{"compound": "4H-SiC", "space_group": "P63mc", "system": "S on C's site next to a vacancy of C, 4H polytype, charge +1, spin 1/2, on the hexagonal site of C and the quasi-cubic site of C, about Cs symmetry, nucleus: Si with 4 C at 1.87 to 1.90 Å, 3.07 Å from the atom with the most spin, mean of 2 alike", "method": "DD-PBE0 on HSE06 geometries", "∫(ρ↑ − ρ↓) dV over the atom's Voronoi cell [electrons]": 0.013}
{"compound": "monoclinic HfO2", "system": "Ta–S complex (Ta_{Hf}–S_{O}), charge -1, spin 1, on the O site with 3 Hf at a mean 2.08 Å, about C1 symmetry, nucleus: Hf with 7 O at 2.06 to 2.25 Å, 3.32 Å from the atom with the most spin", "method": "DFT-HSE06", "∫(ρ↑ − ρ↓) dV over the atom's Voronoi cell [electrons]": 0.017, "integrated d spin density inside the atomic PAW sphere [electrons]": 0.015}